{"formula": "Si2GeSn", "sg": "I212121", "case": "Pb substituting for Si (next to 2 Ge and 2 Si), 1 in 16", "xc": "r2SCAN meta-GGA", "substitutional energy [eV]": 0.62}
{"formula": "GdRu4Sn6", "sg": "I-42m", "xc": "DFT (PBEsol)", "net magnetic moment μ [μB/atom]": 0.64}
{"formula": "Rb2CdSnTe4", "sg": "I-42m", "xc": "HSE06 hybrid DFT", "enthalpy of formation [eV/atom]": -0.76}
{"formula": "MoMn2B4", "sg": "Immm", "case": "(100) surface, 7.5 Å film", "xc": "r2SCAN meta-GGA", "work function [eV]": 4.87}
{"formula": "Zr3Nb5C4N4", "sg": "P1", "case": "neutral vacant Zr site (next to 4 C and 2 N), simulation box of 32 atoms", "xc": "mTASK", "density of states N(E) averaged over approximately EF ± 0.4 eV [states/eV per atom]": 0.300}
{"formula": "Ni6ZnGa8", "sg": "R-3", "case": "neutral Ga self-interstitial, simulation box of 30 atoms", "xc": "DFT (PBEsol)", "density of states N(E) averaged over approximately EF ± 0.4 eV [states/eV per atom]": 0.282}
{"formula": "HfTa5C6", "sg": "P-3m1", "case": "neutral vacant Hf site, 48 atoms per supercell, pure elements as reference", "xc": "r2SCAN meta-GGA", "defect formation energy [eV]": 5.90}
{"formula": "ZrAl2Si(1 0 0) slab", "sg": "I4/mmm", "case": "7.7 Å thin film", "xc": "DFT (PBEsol)", "density of states N(E) averaged over approximately EF ± 0.2 eV [states/eV per atom]": 0.467}
{"formula": "SrCeI4", "sg": "C2/c", "xc": "DFT-LDA", "net magnetic moment μ [μB/atom]": 0.23}
{"formula": "Ru2CuO6", "sg": "P42/mnm", "case": "(100) surface, 9.0 Å film", "xc": "BEEF-vdW", "density of states N(E) averaged over approximately EF ± 0.2 eV [states/eV per atom]": 0.603}
{"formula": "bcc tantalum metal", "case": "substitutional Hf impurity, 1 out of 32", "xc": "MACE-MPA-0 (machine-learned potential)", "substitutional energy [eV]": 0.45}
{"formula": "TiPt2Cu", "sg": "P4/mmm", "xc": "DFT (PBEsol)", "enthalpy of formation [eV/atom]": -0.70}